Relaxed structures from a DFT study of interstitial H at the perfect screw dislocation in BN (F-43m)

They can include metastable forms and reference structures, such as a clean host or a free molecule. Learned potentials proposed many of the starting structures, and made any amorphous part.

The defect in the perfect supercell (B288HN288, charge +1), relaxed in r2SCAN:
577
Lattice="13.2641 -12.5055 0 13.2641 12.5055 0 0 0 10.2107" pbc="T T T"
N 13.268 -10.939 0.001
B 14.741 -10.42 0
N 10.319 -8.85 0.001
N 14.741 -8.857 0
B 11.794 -8.331 0.001
B 16.212 -8.34 0
N 7.368 -6.771 0.001
N 11.794 -6.771 0
N 16.215 -6.773 -0.001
B 8.843 -6.25 0
B 13.266 -6.251 0
B 17.683 -6.258 0.002
N 8.843 -4.69 0
N 13.268 -4.689 -0.001
B 5.895 -4.169 0
B 10.318 -4.169 0
B 14.739 -4.167 -0.001
B 19.16 -4.166 0.013
N 5.894 -2.608 0
N 10.318 -2.608 0
N 14.74 -2.604 0
B 2.949 -2.085 0
B 7.369 -2.089 0
B 11.791 -2.087 0
B 16.21 -2.08 0
B 20.606 -1.99 0.043
N 2.947 -0.523 0
N 7.369 -0.527 0
N 11.791 -0.524 0
N 16.211 -0.519 0.001
N 20.621 -0.469 0.023
N 25.058 -0.513 0.001
B 0.006 0.005 0.001
B 4.421 -0.005 0
B 8.843 -0.009 0
B 13.263 -0.001 0
B 17.681 0.007 0.003
B 22.112 0.035 0.011
N 4.421 1.558 0
N 8.842 1.554 0
N 13.263 1.562 0
N 17.683 1.568 0.002
N 22.109 1.581 0.004
B 5.893 2.071 0
B 10.317 2.072 0
B 14.736 2.085 0
B 19.155 2.097 0.004
B 23.586 2.099 0.002
N 5.893 3.635 -0.001
N 10.316 3.636 0
N 14.735 3.648 0
N 19.157 3.654 0.001
B 7.365 4.138 0.002
B 11.791 4.161 -0.001
B 16.21 4.171 0
B 20.632 4.176 0.001
N 7.364 5.705 0
N 16.209 5.733 0
B 8.847 6.181 0.01
B 13.265 6.252 -0.001
B 17.684 6.255 0
N 17.683 7.816 0
B 14.739 8.338 0
N 14.737 9.901 0
B 11.799 10.43 0.001
B 12.531 -10.417 1.277
N 12.53 -8.855 1.277
N 16.949 -8.86 1.276
B 9.581 -8.33 1.278
B 14.003 -8.335 1.276
N 9.581 -6.771 1.277
N 14.004 -6.772 1.276
N 18.423 -6.778 1.275
B 6.631 -6.25 1.277
B 11.055 -6.251 1.276
B 15.475 -6.252 1.276
N 6.631 -4.689 1.277
N 11.056 -4.69 1.276
N 15.479 -4.688 1.275
N 19.894 -4.692 1.274
B 8.106 -4.17 1.276
B 12.528 -4.168 1.276
B 16.948 -4.166 1.277
B 21.349 -4.168 1.284
N 3.683 -2.606 1.276
N 8.106 -2.608 1.276
N 12.529 -2.606 1.276
N 16.95 -2.603 1.276
N 21.366 -2.594 1.271
B 5.158 -2.087 1.276
B 9.58 -2.089 1.276
B 14.001 -2.084 1.276
B 18.416 -2.075 1.282
B 22.845 -2.071 1.28
N 0.738 -0.52 1.277
N 5.158 -0.525 1.276
N 9.58 -0.526 1.276
N 14.001 -0.521 1.276
N 18.419 -0.513 1.28
N 22.843 -0.511 1.278
B 2.213 0 1.277
B 6.632 -0.008 1.276
B 11.054 -0.006 1.276
B 15.472 0.002 1.277
B 19.886 0.032 1.292
B 24.322 0.009 1.278
N 2.212 1.563 1.276
N 6.631 1.556 1.276
N 11.053 1.558 1.276
N 15.473 1.565 1.277
N 19.891 1.581 1.285
N 24.319 1.569 1.277
B 3.685 2.08 1.276
B 8.105 2.07 1.277
B 12.526 2.081 1.276
B 16.945 2.089 1.278
B 21.369 2.099 1.282
N 8.105 3.635 1.277
N 12.524 3.646 1.276
N 16.946 3.65 1.277
N 21.37 3.655 1.279
B 9.58 4.148 1.279
B 5.156 4.159 1.277
B 14 4.168 1.276
B 18.42 4.174 1.278
N 9.578 5.718 1.277
N 13.997 5.733 1.276
N 18.42 5.734 1.277
B 6.625 6.24 1.28
B 11.055 6.248 1.274
B 15.473 6.254 1.276
N 11.043 7.818 1.268
N 15.472 7.817 1.276
B 12.528 8.34 1.274
B 16.948 8.337 1.276
N 12.524 9.903 1.275
B 14.003 10.424 1.277
N 8.836 7.818 2.543
B 10.312 8.342 2.55
N 13.265 -10.941 2.553
B 14.739 -10.421 2.553
N 10.318 -8.855 2.553
N 14.74 -8.858 2.552
B 11.792 -8.334 2.553
B 16.211 -8.339 2.552
N 7.368 -6.771 2.554
N 11.792 -6.773 2.553
N 16.213 -6.774 2.552
B 8.843 -6.25 2.553
B 13.265 -6.252 2.552
B 17.682 -6.255 2.553
N 8.843 -4.69 2.553
N 13.267 -4.689 2.552
N 17.686 -4.689 2.552
B 5.895 -4.169 2.553
B 10.318 -4.17 2.553
B 14.738 -4.167 2.552
B 19.151 -4.166 2.557
N 5.894 -2.607 2.553
N 10.318 -2.608 2.552
N 14.739 -2.605 2.552
N 19.158 -2.602 2.554
N 23.576 -2.601 2.551
B 2.948 -2.085 2.553
B 7.369 -2.088 2.553
B 11.791 -2.087 2.552
B 16.209 -2.081 2.554
B 20.627 -2.074 2.561
N 2.948 -0.522 2.553
N 7.369 -0.526 2.552
N 11.791 -0.524 2.552
N 16.21 -0.519 2.554
N 20.63 -0.513 2.558
N 25.054 -0.518 2.553
B 0.002 0.003 2.553
B 4.422 -0.004 2.553
B 8.843 -0.008 2.553
B 13.263 -0.001 2.553
B 17.68 0.007 2.556
B 22.105 0.01 2.557
N 4.422 1.56 2.552
N 8.842 1.556 2.552
N 13.262 1.563 2.552
N 17.682 1.568 2.555
N 22.106 1.569 2.555
B 5.894 2.076 2.552
B 10.316 2.075 2.553
B 14.736 2.085 2.553
B 19.154 2.097 2.558
B 23.582 2.091 2.554
N 5.895 3.643 2.551
N 10.315 3.641 2.552
N 14.735 3.649 2.553
N 19.156 3.654 2.556
B 7.366 4.158 2.552
B 11.789 4.165 2.552
B 16.209 4.171 2.553
B 20.631 4.175 2.555
N 7.367 5.727 2.55
N 11.785 5.733 2.55
N 16.208 5.734 2.553
B 8.837 6.247 2.552
B 13.262 6.254 2.552
B 17.684 6.255 2.553
N 13.258 7.818 2.551
N 17.683 7.817 2.553
B 14.737 8.339 2.552
N 14.736 9.901 2.553
B 11.791 10.427 2.553
B 12.529 -10.418 3.829
N 12.529 -8.857 3.829
N 16.949 -8.86 3.828
B 9.58 -8.333 3.83
B 14.002 -8.336 3.829
N 9.58 -6.772 3.829
N 14.003 -6.773 3.829
N 18.422 -6.776 3.827
B 6.631 -6.25 3.83
B 11.055 -6.252 3.829
B 15.474 -6.253 3.828
N 6.631 -4.689 3.829
N 11.055 -4.69 3.829
N 15.476 -4.689 3.828
N 19.893 -4.69 3.826
B 8.106 -4.17 3.829
B 12.528 -4.169 3.829
B 16.945 -4.167 3.828
B 21.363 -4.166 3.827
N 3.683 -2.606 3.829
N 8.106 -2.608 3.829
N 12.529 -2.607 3.829
N 16.948 -2.604 3.829
N 21.367 -2.603 3.831
B 5.158 -2.087 3.829
B 9.58 -2.088 3.829
B 14 -2.084 3.829
B 18.417 -2.079 3.83
B 22.842 -2.077 3.83
N 0.736 -0.52 3.829
N 5.158 -0.524 3.829
N 9.58 -0.526 3.828
N 14 -0.521 3.829
N 18.42 -0.518 3.831
N 22.842 -0.517 3.83
B 2.212 -0.001 3.829
B 6.632 -0.006 3.828
B 11.054 -0.006 3.828
B 15.472 0.002 3.83
B 19.892 0.008 3.833
B 24.318 0.005 3.83
N 2.212 1.563 3.829
N 6.632 1.558 3.828
N 11.053 1.558 3.828
N 15.472 1.565 3.83
N 19.894 1.568 3.832
N 24.318 1.566 3.83
B 3.685 2.081 3.828
B 8.105 2.075 3.828
B 12.526 2.082 3.828
B 16.945 2.088 3.83
B 21.368 2.091 3.831
N 8.104 3.642 3.827
N 12.524 3.647 3.828
N 16.945 3.65 3.83
N 21.369 3.651 3.83
B 5.156 4.163 3.828
B 9.577 4.161 3.827
B 13.999 4.169 3.829
B 18.419 4.174 3.831
N 9.575 5.731 3.825
N 13.996 5.734 3.828
N 18.42 5.735 3.83
B 6.627 6.248 3.827
B 11.05 6.253 3.827
B 15.473 6.254 3.829
N 11.046 7.819 3.827
N 15.47 7.817 3.829
B 12.524 8.34 3.828
B 16.947 8.338 3.829
N 12.523 9.903 3.829
B 14.001 10.423 3.829
N 13.265 -10.941 5.105
B 14.739 -10.421 5.105
N 10.317 -8.855 5.106
N 14.739 -8.858 5.105
B 11.792 -8.335 5.105
B 16.211 -8.339 5.104
N 7.368 -6.771 5.105
N 11.792 -6.773 5.105
N 16.213 -6.774 5.104
B 8.843 -6.251 5.105
B 13.265 -6.252 5.105
B 17.682 -6.256 5.102
N 8.843 -4.69 5.105
N 13.266 -4.689 5.105
N 17.685 -4.69 5.104
B 5.895 -4.169 5.105
B 10.317 -4.17 5.105
B 14.737 -4.168 5.105
B 19.152 -4.168 5.099
N 5.894 -2.607 5.105
N 10.318 -2.608 5.105
N 14.739 -2.605 5.105
N 19.158 -2.605 5.106
N 23.576 -2.602 5.107
B 2.948 -2.085 5.105
B 7.369 -2.088 5.105
B 11.791 -2.087 5.105
B 16.209 -2.081 5.105
B 20.628 -2.079 5.105
N 2.947 -0.522 5.105
N 7.369 -0.526 5.104
N 11.791 -0.524 5.105
N 16.211 -0.52 5.106
N 20.631 -0.518 5.109
N 25.054 -0.518 5.106
B 0.002 0.003 5.105
B 4.422 -0.004 5.105
B 8.843 -0.008 5.104
B 13.263 -0.001 5.105
B 17.681 0.005 5.106
B 22.106 0.008 5.106
N 4.421 1.56 5.104
N 8.843 1.556 5.103
N 13.262 1.563 5.105
N 17.683 1.566 5.107
N 22.106 1.568 5.106
B 5.894 2.076 5.104
B 10.316 2.075 5.103
B 14.735 2.085 5.105
B 19.156 2.092 5.106
B 23.581 2.09 5.106
N 5.895 3.642 5.104
N 10.315 3.641 5.101
N 14.735 3.649 5.105
N 19.157 3.652 5.106
B 7.366 4.157 5.102
B 11.789 4.165 5.103
B 16.209 4.171 5.105
B 20.631 4.174 5.106
N 7.367 5.726 5.102
N 11.785 5.733 5.104
N 16.208 5.734 5.105
B 8.838 6.246 5.098
B 13.262 6.254 5.104
B 17.683 6.255 5.105
N 8.837 7.815 5.105
N 13.258 7.818 5.105
N 17.683 7.817 5.105
B 10.313 8.341 5.104
B 14.736 8.339 5.105
N 14.735 9.901 5.105
B 11.79 10.426 5.105
B 12.53 -10.417 6.381
N 12.529 -8.856 6.382
N 16.949 -8.861 6.38
B 9.58 -8.332 6.381
B 14.003 -8.336 6.381
N 9.581 -6.772 6.382
N 14.004 -6.773 6.381
N 18.422 -6.779 6.379
B 6.631 -6.25 6.382
B 11.055 -6.251 6.381
B 15.474 -6.253 6.38
N 6.631 -4.69 6.381
N 11.055 -4.69 6.381
N 15.478 -4.689 6.381
N 19.893 -4.696 6.377
B 8.106 -4.17 6.381
B 12.528 -4.168 6.381
B 16.946 -4.167 6.379
B 21.353 -4.173 6.368
N 3.683 -2.606 6.381
N 8.106 -2.608 6.381
N 12.529 -2.606 6.381
N 16.951 -2.604 6.383
N 21.369 -2.608 6.391
B 5.158 -2.087 6.381
B 9.58 -2.089 6.381
B 14.001 -2.084 6.381
B 18.418 -2.08 6.379
B 22.844 -2.076 6.381
N 0.738 -0.52 6.381
N 5.158 -0.525 6.381
N 9.58 -0.526 6.381
N 14.001 -0.521 6.382
N 18.422 -0.519 6.384
N 22.843 -0.515 6.383
B 2.212 -0.001 6.381
B 6.632 -0.008 6.38
B 11.053 -0.006 6.38
B 15.472 0.002 6.382
B 19.891 0.015 6.38
B 24.321 0.008 6.381
N 2.212 1.562 6.381
N 6.631 1.556 6.38
N 11.053 1.558 6.38
N 15.473 1.565 6.382
N 19.894 1.571 6.382
N 24.319 1.568 6.382
B 3.684 2.079 6.38
B 8.105 2.07 6.378
B 12.526 2.08 6.38
B 16.945 2.088 6.382
B 21.369 2.095 6.38
N 8.105 3.634 6.378
N 12.524 3.646 6.38
N 16.946 3.65 6.382
N 21.369 3.653 6.381
B 9.581 4.147 6.374
B 5.155 4.159 6.379
B 13.999 4.168 6.381
B 18.42 4.173 6.382
N 9.579 5.715 6.373
N 13.997 5.733 6.381
N 18.42 5.734 6.382
B 6.625 6.239 6.372
B 11.055 6.249 6.38
B 15.473 6.254 6.381
N 11.044 7.819 6.386
N 15.471 7.817 6.381
B 12.527 8.34 6.382
B 16.948 8.337 6.381
N 12.524 9.903 6.383
B 14.003 10.424 6.381
B 19.153 -4.173 7.639
B 20.619 -2.056 7.637
B 8.85 6.182 7.636
N 8.836 7.779 7.65
N 13.267 -10.939 7.658
B 14.74 -10.421 7.657
N 10.319 -8.852 7.658
N 14.74 -8.857 7.657
B 11.794 -8.332 7.658
B 16.211 -8.341 7.656
N 7.368 -6.771 7.658
N 11.793 -6.771 7.658
N 16.214 -6.775 7.657
B 8.843 -6.25 7.658
B 13.266 -6.251 7.658
B 17.681 -6.259 7.652
N 8.843 -4.69 7.658
N 13.267 -4.689 7.658
N 17.691 -4.691 7.657
B 5.895 -4.169 7.658
B 10.318 -4.169 7.658
B 14.739 -4.167 7.657
N 5.894 -2.608 7.658
N 10.318 -2.608 7.657
N 14.74 -2.604 7.658
N 19.167 -2.608 7.664
N 23.572 -2.595 7.665
B 2.948 -2.085 7.658
B 7.369 -2.089 7.657
B 11.791 -2.087 7.657
B 16.21 -2.081 7.658
N 2.947 -0.523 7.658
N 7.369 -0.527 7.657
N 11.791 -0.524 7.657
N 16.212 -0.519 7.659
N 20.631 -0.502 7.657
N 25.058 -0.514 7.658
B 0.005 0.005 7.657
B 4.421 -0.005 7.657
B 8.843 -0.009 7.657
B 13.263 -0.002 7.658
B 17.682 0.006 7.658
B 22.112 0.026 7.654
N 4.421 1.557 7.657
N 8.842 1.554 7.656
N 13.263 1.562 7.657
N 17.684 1.567 7.659
N 22.107 1.576 7.657
B 5.893 2.071 7.656
B 10.317 2.071 7.656
B 14.736 2.085 7.658
B 19.155 2.095 7.658
B 23.585 2.096 7.657
N 5.893 3.635 7.656
N 10.316 3.636 7.654
N 14.735 3.648 7.658
N 19.157 3.653 7.658
B 7.365 4.138 7.652
B 11.791 4.161 7.656
B 16.209 4.171 7.658
B 20.632 4.175 7.658
N 7.365 5.703 7.652
N 11.787 5.729 7.657
N 16.209 5.733 7.658
B 13.265 6.252 7.657
B 17.684 6.255 7.658
N 13.261 7.817 7.657
N 17.683 7.816 7.658
B 10.326 8.34 7.666
B 14.739 8.338 7.657
N 14.736 9.901 7.658
B 11.798 10.43 7.658
B 12.535 -10.411 8.935
N 12.532 -8.852 8.934
N 16.947 -8.864 8.934
B 9.581 -8.33 8.935
B 14.004 -8.334 8.934
N 9.581 -6.771 8.934
N 14.005 -6.771 8.934
N 18.416 -6.791 8.932
B 6.631 -6.25 8.934
B 11.055 -6.25 8.934
B 15.476 -6.252 8.934
N 6.631 -4.69 8.934
N 11.056 -4.689 8.934
N 15.48 -4.688 8.934
N 19.892 -4.727 8.926
B 21.347 -4.593 8.897
B 8.106 -4.17 8.934
B 12.529 -4.168 8.934
B 16.949 -4.165 8.933
N 3.683 -2.606 8.934
N 8.106 -2.608 8.934
N 12.529 -2.606 8.934
N 16.953 -2.603 8.934
B 5.158 -2.088 8.934
B 9.58 -2.089 8.934
B 14.001 -2.084 8.934
B 18.419 -2.076 8.935
B 22.892 -1.99 8.934
N 0.738 -0.52 8.934
N 5.158 -0.526 8.934
N 9.58 -0.526 8.934
N 14.001 -0.521 8.934
N 18.422 -0.515 8.936
N 22.867 -0.469 8.936
B 2.213 -0.001 8.934
B 6.632 -0.009 8.934
B 11.053 -0.006 8.934
B 15.473 0.002 8.935
B 19.887 0.026 8.938
B 24.335 0.031 8.935
N 2.212 1.562 8.934
N 6.631 1.554 8.933
N 11.053 1.557 8.933
N 15.473 1.565 8.935
N 19.893 1.576 8.935
N 24.327 1.581 8.935
B 3.683 2.077 8.934
B 8.105 2.067 8.933
B 12.526 2.08 8.934
B 16.946 2.089 8.935
B 21.369 2.099 8.935
N 8.104 3.63 8.932
N 12.525 3.645 8.933
N 16.946 3.65 8.935
N 21.37 3.655 8.935
B 5.151 4.147 8.933
B 9.582 4.139 8.932
B 14 4.168 8.934
B 18.42 4.174 8.935
N 9.58 5.705 8.93
N 13.998 5.732 8.934
N 18.42 5.734 8.935
B 6.608 6.182 8.931
B 11.059 6.241 8.932
B 15.474 6.254 8.934
N 11.05 7.814 8.932
N 15.472 7.817 8.934
B 12.534 8.339 8.933
B 16.948 8.337 8.934
N 12.526 9.903 8.934
B 14.005 10.424 8.934
N 21.384 -2.379 8.961
H 21.596 -3.285 9.329
N 17.695 -4.688 10.208
N 19.168 -2.595 10.209
N 23.575 -2.594 10.206
N 11.787 5.729 10.209
N 8.833 7.779 10.196
N 13.261 7.817 10.209
B 10.332 8.338 10.198
